Computed values

[rSCAN] trigonal CsNa2I3 (No. 164): V/N = 41 Å³/atom
[DFT-LDA] tetragonal Nb5Fe (No. 123), under biaxial strain of +1.6% in the (001) plane, other dimensions fixed: net magnetization = 0.1 μB/atom
[PBEsol+SOC] FeIr3 (P4/mmm), +0.75% biaxial strain in the (001) plane: net magnetization = 0.0 μB/atom
[DFT (PBEsol)] trigonal CdHgSeTe (No. 156) (remark: without LO-TO splitting): highest phonon wavenumber at q = 0 (without LO–TO splitting) = 171 1/cm